r2SCAN-D4/SMD//B3LYP-D4 gives the splitting of the silicon–nitrogen bond of SiF2-NH in the SiF2NH(SiH2NH) ring, a molecular model of silicon nitride, on reaction with HF in water (3 further explicit waters, etchant at 1 mol/L, associative path) (remark: this method missed its lab check; in ωB97M-V/SMD it lies below a neighboring minimum, so is no barrier from that side) a relative Gibbs energy of TS2 (2 H transfers, 25 °C, separated reactants = 0) of 1.6 kJ mol⁻¹ and a relative Gibbs energy of TS3 (Si-N scission, 25 °C, separated reactants = 0) of -75.6 kJ mol⁻¹.

r2SCAN with semicore states gives an In atom (bonded to 6 O at 2.09 to 2.24 Å) in amorphous indium gallium oxide with an atomic In:Ga ratio of 3:1 (defect-free, quenched sample 8) (remark: such values missed their lab check, which had only other elements; a learned potential made the glass) a quadrupole coupling constant C_Q of ¹¹⁵In of -177 MHz.